With rSCAN, we obtain for RbCsH2Br4 (space group I422, #97) a calculated VBM–CBM gap of 5.05 eV.
With DFT-PBEsol, we obtain for the (001) surface of NiZrSi2 (space group Cmcm, #63) (film thickness 9.6 Å) a calculated VBM–CBM gap of 0.00 eV.
Calculations on Mo2S2SeTe (space group Pm, #6) with r2SCAN+D3(BJ)-ATM yield a calculated VBM–CBM gap of 0.82 eV.
Calculations on a sheet of HfSeTe (space group Cm, #8) (1 monolayer) with HSE06+D3(BJ) yield a calculated VBM–CBM gap of 0.46 eV.